When LaNiAl6 (P4/mmm) is calculated with DFT (r2SCAN), the imaginary part of the interband dielectric function at 0.5 eV is 44, the imaginary part of the interband dielectric function at 0.75 eV is 42, the imaginary part of the interband dielectric function at 1 eV is 34, the imaginary part of the interband dielectric function at 1.25 eV is 30, the imaginary part of the interband dielectric function at 1.5 eV is 28 and the imaginary part of the interband dielectric function at 2 eV is 24.

We ran r2SCAN+U+rVV10 on TlCaFeCl5 (C2/c) and found that its average Bader volume per Tl atom is 32.4 Å³, its average Bader volume per Ca atom is 13.1 Å³, its average Bader volume per Fe atom is 13.8 Å³ and its average Bader volume per Cl atom is 33.9 Å³.

We ran DFT (r2SCAN) on LaCuAuSi2 (I-4m2) and found that its imaginary part of the interband dielectric function at 0.5 eV is 3.8, its imaginary part of the interband dielectric function at 0.75 eV is 24, its imaginary part of the interband dielectric function at 1 eV is 27, its imaginary part of the interband dielectric function at 1.25 eV is 25, its imaginary part of the interband dielectric function at 1.5 eV is 18 and its imaginary part of the interband dielectric function at 2 eV is 16.

We ran r2SCAN+rVV10 on Ca3Cu2Zn2Bi4 (P-3m1) and found that its electron occupation of the 6p subshell per bismuth atom is 4.7 and its occupied Bi 6p band centre relative to EF is -2.99 eV.

When Y3Ti2Al9 (Immm) is calculated with DFT (r2SCAN), the mean atomic volume is 19.7 A^3/atom.

We ran r2SCAN+rVV10 on K2MgGeSe4 (I-42m) and found that its 11 component of the elastic stiffness tensor in Voigt notation is 48.2 GPa, its 12 component of the elastic stiffness tensor in Voigt notation is 13.8 GPa, its 13 component of the elastic stiffness tensor in Voigt notation is 11.9 GPa, its 33 component of the elastic stiffness tensor in Voigt notation is 80.5 GPa, its 44 component of the elastic stiffness tensor in Voigt notation is 14.1 GPa and its 66 component of the elastic stiffness tensor in Voigt notation is 12.6 GPa.

We ran r2SCAN shifted to the HSE06 gap on CsBaRhF6 (F-43m) and found that its photon energy hν at the 10 per micron onset of direct absorption is 7.85 eV, its direct optical absorption coefficient α at λ = 589 nm is 0.00 per μm and its η_max of an ideal 0.5 μm thick solar cell (direct transitions only) is 0.0 %.

We ran DFT (r2SCAN) on V3Mn4Ga (Pmmm) and found that its d(log moment)/d(log volume) is 1.35 and its bulk modulus (K) is 93.6 GPa.

We ran DFT (r2SCAN) on MnPt2Au (I4/mmm) and found that its average partial charge on manganese by Bader partitioning is 1.12 e, its average partial charge on platinum by Bader partitioning is -0.44 e and its average partial charge on gold by Bader partitioning is -0.25 e.

When Au3Ga2Te4 (C2/c) is calculated with r2SCAN+rVV10, the ρλ along the worst axis is 556 ×10⁻¹⁶ Ω m².

We ran r2SCAN+rVV10 on Y4Bi3Te (I4/mmm) and found that its K0 is 63 GPa.

We ran DFT (r2SCAN) on NiAuBi3 (C2/m) and found that its average partial charge on nickel by Bader partitioning is -0.30 e, its average partial charge on gold by Bader partitioning is -0.56 e and its average partial charge on bismuth by Bader partitioning is 0.29 e.